{"compound": "Ta2SrPb3O9", "space_group": "#176", "method": "DFT (LDA)", "computed bandgap [eV]": 2.5}
{"compound": "MgBe3S2Se2", "space_group": "#160", "method": "WC", "remark": "doubtful: it includes the strain energy of another functional's geometry", "formation enthalpy [eV/atom]": -1.0}
{"compound": "AlGa2Tl2N5", "space_group": "#160", "method": "DFT-HSE06", "computed bandgap [eV]": 0.4}
{"compound": "YMoN3", "space_group": "Cmcm", "method": "DFT-PBEsol", "B0 [GPa]": 154}
{"compound": "Ru3Nb", "space_group": "#194", "system": "keeping the VRu3 lattice", "method": "DFT-r2SCAN", "lowest q = 0 optical phonon frequency ν_opt (minus sign if imaginary) [cm^-1]": 49.78}
{"compound": "Ga4AlAs3Sb2", "space_group": "R3m", "system": "+2.4% biaxial strain in the (10-10) plane", "method": "HISS", "computed direct band gap [eV]": 0.418, "ΔE vs. the undeformed cell [meV per atom]": 13.55, "mean in-plane normal stress in the tension-positive convention [GPa]": 3.515}
{"compound": "Ir4Cu3Ge2", "space_group": "#164", "system": "keeping the Cu3Co4Ge2 lattice", "method": "DFT (LDA)", "computed bandgap [eV]": 0.0}
{"compound": "MgCd4SeTe4", "space_group": "#160", "method": "DFT-PBEsol", "me* [m_0]": 0.08}
{"compound": "CuLu2La", "space_group": "#99", "method": "PET-OMat-S (machine-learned potential)", "mean atomic volume [Å³ per atom]": 27}
{"compound": "half-Heusler CuMgBi", "space_group": "F-43m", "system": "at 3 GPa", "method": "DFT-r2SCAN", "mean atomic volume [Å³ per atom]": 21}
{"compound": "Al2In4PSb5", "space_group": "#156", "system": "under biaxial strain of +3% in the (0001) plane", "method": "GAM", "mean atomic volume [Å³ per atom]": 36}
{"compound": "Na4Rb2KCsTe4", "space_group": "#107", "method": "HLE16", "remark": "doubtful", "directional harmonic mean hole mass ⟨1/mh*⟩⁻¹ [m_0]": 1.735}
{"compound": "Hf3SiO8", "space_group": "#215", "method": "DFT-PBEsol", "mean atomic volume [Å³ per atom]": 10}
{"compound": "InRh7", "space_group": "#225", "method": "PET-OMat-S (machine-learned potential)", "formation enthalpy [eV/atom]": -0.1}
{"compound": "Ba4Ge2SeS7", "space_group": "#1", "method": "DFT-PBEsol", "lowest q = 0 optical phonon frequency ν_opt (minus sign if imaginary) [cm^-1]": 41.14, "average ε∞": 5.502, "directionally averaged long-wavelength refractive index": 2.345}
{"compound": "AlNiRuTi", "space_group": "#99", "system": "keeping the TiRuRhAl lattice", "method": "DFT-PBEsol", "density of electronic states g(E) within roughly 0.2 eV on either side of the Fermi level [states/eV per atom]": 0.567, "average Fermi velocity [10⁵ m/s]": 2.966}
{"compound": "NiPd7", "space_group": "#225", "method": "HISS", "computed bandgap [eV]": 0.0}
{"compound": "ZrTa2VSi2", "space_group": "Cm", "method": "DFT-r2SCAN", "mean atomic volume [Å³ per atom]": 16}
{"compound": "CuLaBaO4", "space_group": "#107", "method": "OFR2", "formation enthalpy [eV/atom]": -2.3}
{"compound": "PdAu2Zn2", "space_group": "R-3m", "method": "DFT-r2SCAN", "remark": "without LO-TO splitting", "top zone-centre optical mode [cm^-1]": 179}
{"compound": "VNb7", "space_group": "#139", "method": "PET-MAD-S 1.6 (machine-learned potential)", "G_VRH [GPa]": 13.92, "Hill-averaged Young's modulus [GPa]": 40.16, "elastic stiffness constant C11 [GPa]": 136.6, "elastic stiffness constant C12 [GPa]": 120.2, "elastic stiffness constant C13 [GPa]": 96.48, "elastic stiffness constant C33 [GPa]": 157.9}
{"compound": "L12 Pt3Fe", "system": "uniaxial [110] strain of +3%, laterally clamped", "method": "DFT-HSE06", "remark": "not the ground state", "magnetic moment [Bohr magnetons per atom]": 1.3, "observed": "unstrained Pt3Fe (disordered, Fm-3m): saturation moment per atom = 1 μB (disordered by plastic deformation, 24.9 at.% Fe)"}
{"compound": "Al3NiRh2Ti2Hf", "space_group": "#38", "method": "MACE-MPA-0 (machine-learned potential)", "B0 [GPa]": 153}
{"compound": "Cu3Ru2", "space_group": "#139", "method": "SevenNet-l3i5 (machine-learned potential)", "remark": "without LO-TO splitting", "top zone-centre optical mode [cm^-1]": 227}
{"compound": "BiRhS", "space_group": "#198", "method": "PBEsol+DMFT", "maximum PM-phase persistent d-shell moment [μB]": 0.030, "highest instantaneous on-site magnetic moment of the d electrons [μB]": 1.168}
{"compound": "AgYOSe", "space_group": "#166", "method": "MACE-MPA-0 (machine-learned potential)", "B0 [GPa]": 75}
{"compound": "ScCdSbTe", "space_group": "#160", "method": "DFT (LDA)", "me* [m_0]": 0.45}
{"compound": "ScInN2", "space_group": "P4/nmm", "method": "DFT-r2SCAN", "computed bandgap [eV]": 0.9}
{"compound": "InAl3V2Hf", "space_group": "#42", "method": "DFT (LDA)", "remark": "doubtful: it includes the strain energy of another functional's geometry", "formation enthalpy [eV/atom]": -0.2}
{"compound": "Ga2CdZr", "space_group": "#123", "method": "SevenNet-l3i5 (machine-learned potential)", "elastic stiffness constant C44 [GPa]": 18.02, "Poisson's ratio (Hill)": 0.401, "longitudinal wave velocity of the polycrystalline aggregate [km/s]": 3.948, "aggregate shear-wave velocity VS [km/s]": 1.608, "ΘD (elastic) [K]": 204.6}
{"compound": "AuAgS2", "space_group": "#12", "system": "+1% strain applied along the [100] axis", "method": "LDA (VWN)", "density of electronic states g(E) within roughly 0.2 eV on either side of the Fermi level [states/eV per atom]": 0.125}
{"compound": "Ga2BrCl", "space_group": "#38", "method": "PET-MAD-S 1.6+D3(BJ) (machine-learned potential)", "remark": "doubtful: it relaxed to a cell whose proportions differ from the given one's by over 8%", "mean atomic volume [Å³ per atom]": 27}